First-principles data

| formula | case | theory | remark | result |
|---|---|---|---|---|
| the reaction SiHF3* → SiF3* + H* on Ru(0001) | - | harmonic transition-state theory on optB88-vdW//rev-vdW-DF2 | the same calculation in rev-vdW-DF2 missed its lab check on barriers; it probably has a faster way to split; no saddle was found on the path | log10 of the forward rate constant in s⁻¹ (200 °C) 11.7; log10 of the forward rate constant in s⁻¹ (300 °C) 12.0; log10 of the forward rate constant in s⁻¹ (400 °C) 12.3; log10 of the backward rate constant in s⁻¹ (300 °C, per site at unit coverages) 1.4; log10 of the reaction probability per collision from the gas (300 °C) -0.8 |
| the reaction (CH3)2NNH2* → CH3N(CH2)NH2* + H* on Ir(111) | - | harmonic transition-state theory on RPBE//rev-vdW-DF2 | - | log10 of the forward rate constant in s⁻¹ (200 °C) 7.5; log10 of the forward rate constant in s⁻¹ (300 °C) 8.6; log10 of the forward rate constant in s⁻¹ (400 °C) 9.3; log10 of the backward rate constant in s⁻¹ (300 °C, per site at unit coverages) 5.6; log10 of the reaction probability per collision from the gas (300 °C) -6.3 |
| cleavage of cyclo[CH(SiI)CHCHCHCH]* to give C5H5* and SiI* over Si-terminated IrSi(011) (unit cell with b < a < c) | - | harmonic transition-state theory on optB88-vdW//rev-vdW-DF2 | the same calculation in rev-vdW-DF2 missed its lab check on barriers; no saddle, as the path falls straight to the products; further bonds break past the saddle | log10 of the forward rate constant in s⁻¹ (200 °C) 9.4; log10 of the forward rate constant in s⁻¹ (300 °C) 10.1; log10 of the forward rate constant in s⁻¹ (400 °C) 10.7 |
| the reaction CO* → C* + O* on Mo(110) precovered with 10.7 O per nm² | 1.12 nm² cell | harmonic transition-state theory on optB88-vdW//rev-vdW-DF2 | the same calculation in rev-vdW-DF2 missed its lab check on clean surfaces' barriers; the layer has a lower arrangement that the search missed; the layer rearranges into a higher form than its reference, and a lower one may exist | log10 of the forward rate constant in s⁻¹ (200 °C) -1.1; log10 of the forward rate constant in s⁻¹ (300 °C) 1.1; log10 of the forward rate constant in s⁻¹ (400 °C) 2.6; log10 of the backward rate constant in s⁻¹ (300 °C, per site at unit coverages) -8.7 |
| the reaction CH3CHC* → CH2CHC* + H* on Rh(211) | - | harmonic transition-state theory on r2SCAN+rVV10//rev-vdW-DF2 | the same calculation in rev-vdW-DF2 missed its lab check on barriers; the slab's lower magnetic state isn't used | log10 of the forward rate constant in s⁻¹ (200 °C) 11.6; log10 of the forward rate constant in s⁻¹ (300 °C) 11.7; log10 of the forward rate constant in s⁻¹ (400 °C) 11.8; log10 of the backward rate constant in s⁻¹ (300 °C, per site at unit coverages) 7.3 |
| reaction WO₂Cl₂* + SiI₃* → WO₂Cl* + SiClI₃* on the Si-terminated tetragonal WSi₂(112) surface | - | harmonic transition-state theory on r2SCAN+rVV10//rev-vdW-DF2 | the same calculation in rev-vdW-DF2 missed its lab check on barriers; only an estimate, as no saddle converged; further bonds break past the saddle | log10 of the forward rate constant in s⁻¹ (200 °C, per site at unit coverages) -1.6; log10 of the forward rate constant in s⁻¹ (300 °C, per site at unit coverages) 0.8; log10 of the forward rate constant in s⁻¹ (400 °C, per site at unit coverages) 2.6 |
| the reaction iPr-amd* → CH3CH(CH3)NCCH3* + CH3CH(CH3)N* on Si-terminated CoSi2(111) | iPr-amd: N,N'-diisopropylacetamidinate | harmonic transition-state theory on RPBE//rev-vdW-DF2 | - | log10 of the forward rate constant in s⁻¹ (200 °C) 3.8; log10 of the forward rate constant in s⁻¹ (300 °C) 5.5; log10 of the forward rate constant in s⁻¹ (400 °C) 6.7; log10 of the backward rate constant in s⁻¹ (300 °C, per site at unit coverages) 0.2 |
| the reaction C2H2* → 2 CH* on Al/Ni-terminated NiAl(110) | - | harmonic transition-state theory on RPBE//rev-vdW-DF2 | - | log10 of the forward rate constant in s⁻¹ (200 °C) -2.6; log10 of the forward rate constant in s⁻¹ (300 °C) 0.2; log10 of the forward rate constant in s⁻¹ (400 °C) 2.1; log10 of the backward rate constant in s⁻¹ (300 °C, per site at unit coverages) 4.3; log10 of the reaction probability per collision from the gas (300 °C) -4.5 |